When Zn substituting for Ag (site 2 of 2) in epsilon-Ag3Sn in Pmmn (1 in 24) is calculated with GGA-PBE (remark: doubtful), the substitutional energy is 0.19 eV. When F3 Li1 Mg1 in Cmcm, No. 63 is calculated with GGA-PBEsol, the mass density is 3.003 g/cm^3, the mean nearest-neighbor separation is 1.973 angstrom, the unit cell dimension a is 2.887 angstrom, the cell parameter along the b axis is 9.346 angstrom, the lattice constant c is 7.232 angstrom and the average distance from Li to its 8 nearest neighbors is 2.268 angstrom. We ran HSEsol on Al1 O3 Y1 in R-3c, No. 167 and found that its calculated bandgap is 6.70 eV. We ran PW91 on rock-salt ZrN(001) (6.8 Å film) (remark: doubtful: it includes the strain energy of another functional's geometry) and found that its surface energy is 1.35 J/m². When H6 Li1 Na1 Si1 in F-43m, No. 216 is calculated with HSE06@PBE, the calculated minimum direct band gap is 3.061 eV. We ran GGA-PBE on Cr1 F6 K1 Rb2(110) in Fm-3m, No. 225 (6.3 Å film) and found that its mean nearest-neighbor separation is 2.168 angstrom, its vertical distance between the film's topmost and bottommost nuclei is 5.093 angstrom and its shortest nearest-neighbor distance is 1.896 angstrom. We ran r2SCAN meta-GGA on the (11-20) surface of delta′-NbN in P63/mmc (6.0 Å film) and found that its surface energy is 2.80 J/m². When Au3 Sc1(0001) in P63/mmc, No. 194 (7.2 Å film) is calculated with PET-OMat-S (machine-learned potential), the surface energy is 0.98 J/m². When a 2D form of Mo1 S1 Te1 in P-3m1, No. 164 (2 layers) is calculated with SevenNet-0+D3(BJ) (machine-learned potential), the energy of cleavage is 0.50 J/m². When L10 CuNi in P4/mmm, No. 123 is calculated with MEAM (force field), the GH is 71.41 GPa, the E_Hill is 187.3 GPa, the enthalpy of mixing ΔH_mix with respect to pure Fm-3m nickel and Fm-3m copper is 40.29 meV per atom, the VRH Poisson's ratio is 0.311, the longitudinal sound speed in the polycrystalline material is 5.400 km/s and the S-wave velocity of the polycrystalline material is 2.826 km/s. Measurements on Cu0.5Ni0.5 (alloy, Fm-3m) find a Young's modulus of 200 GPa (film, homogeneous annealed foil, (111) texture, in-plane, microtensile test). We ran GGA-PBEsol on Hf1 O4 Ti1(010) in P21/m, No. 11 (5.8 Å film) and found that its mean nearest-neighbor separation is 1.850 angstrom, its vertical distance between the film's topmost and bottommost nuclei is 5.114 angstrom and its shortest nearest-neighbor distance is 1.795 angstrom. When a (001)-cut slab of Si2 Ti1 (about 8 Å thick) is calculated with SCAN, the density of states within about 0.2 eV of the Fermi energy is 0.694 states/eV per atom.